Calculated properties

[r²SCAN] A15 Ta3Sb (210) surface: γ_surf = 2.27 J m-2
[r²SCAN] monoclinic calcium copper phosphide CaCu4P2 (10-1) surface (P21/c, #14): γ_surf = 0.92 J m-2
[r²SCAN] CaPdGe2 (Cmcm), (111) surface: γ_surf = 0.83 J m-2
[r²SCAN] cubic silver molybdate (100) surface (Fd-3m, #227): γ_surf = 0.44 J m-2
[r2SCAN+rVV10] monoclinic K2TeSe3 (100) surface (P21/c, #14): γ_surf = 0.17 J m-2
[r²SCAN] ThRhCd2 (Cmcm), (170) surface: γ_surf = 1.22 J m-2
[r2SCAN+rVV10] triclinic mercury rhenium oxide Hg2ReO5 (110) surface (P-1, #2): γ_surf = 0.39 J m-2
[r²SCAN] orthorhombic scandium iridium germanide ScIrGe (112) surface (Pnma, #62): γ_surf = 1.70 J m-2
[r²SCAN] monoclinic platinum silicide Pt6Si5 (102) surface (P21/m, #11): γ_surf = 1.65 J m-2
[r2SCAN+rVV10] tetragonal Sr2ZnGe2O7 (110) surface (P-421m, #113): γ_surf = 1.24 J m-2
[r2SCAN+rVV10] tetragonal intermetallic Ta5W3 (001) surface (P4/mmm, #123): γ_surf = 3.20 J m-2
[r²SCAN] monoclinic intermetallic MnIr2 (001) surface (Cm, #8): γ_surf = 2.53 J m-2
[r²SCAN] monoclinic copper tantalum oxide Cu2Ta4O11 (10-1) surface (C2/c, #15): γ_surf = 1.08 J m-2
[r²SCAN] hexagonal intermetallic Ba3In (21-31) surface (P63/m, #176): γ_surf = 0.44 J m-2
[r2SCAN+rVV10] tetragonal praseodymium aluminum silicide PrAlSi (105) surface (I41md, #109): γ_surf = 1.40 J m-2
[r²SCAN] monoclinic KSbP2S6 (10-1) surface (P21, #4): γ_surf = 0.10 J m-2
[r2SCAN+rVV10] tetragonal lanthanum yttrium oxide La2Y2O (112) surface (P4/mmm, #123): γ_surf = 1.16 J m-2
[r2SCAN+rVV10] Ca3Au4 (R-3), (3-2-12) surface (remark: perhaps lowered by a distortion): γ_surf = 0.91 J m-2
[r²SCAN] tetragonal intermetallic Ta7Mo5 (106) surface (P4/mmm, #123): γ_surf = 2.82 J m-2
[r²SCAN] orthorhombic barium indium selenide Ba2In2Se5 (021) surface (Pbca, #61) (remark: perhaps lowered by a distortion): γ_surf = 0.47 J m-2
[r²SCAN] Fe6AlB2 (Immm), (101) surface: γ_surf = 2.27 J m-2
[r²SCAN] orthorhombic RuTa2O7F (110) surface (Cmmm, #65): γ_surf = 0.80 J m-2
[r²SCAN] Ba4Ag3Mn2O4S4 (Ibam), (101) surface: γ_surf = 0.61 J m-2
[r²SCAN] Fe5B2 (C2/c), (311) surface: γ_surf = 2.66 J m-2